DFT results

1. a-SiO2 with 1.4 free OH/nm², one impact of a neutral 5 eV F atom, normal incidence, impact line 0.34 Å from an O atom 0.6 Å below the top and 1.46 Å from a Si atom 1.2 Å below the top, slab at 0 K, at peak force on the projectile: DFT-r2SCAN (remark: not checked against measurements; one trajectory, not a mean; a learned potential made the glass) potential energy U, with U = 0 for the slab at rest and the projectile infinitely far away 2.11 eV
2. HfO2 (P21/c), cleavage through a sheet of interstitial H in the (-111) plane, baddeleyite structure, axes a < b < c, β = 100°, 4.57 H per nm² or 2 per primitive cell of the plane, neutral cell, cut between atomic planes 0.67 Å apart, with O outermost on both sides, with H on the relaxed surface after cleaving: DFT-r2SCAN lower of the 2 distinct H Bader charges -0.02 e, net Bader charge of hydrogen, the higher of its 2 different values 0.03 e, closest H–H separation 0.752 Å, H height above the topmost host atom (lower of 2 distinct values) 1.23 Å, height h_H relative to the uppermost host atom (maximum of 2 different values) 1.34 Å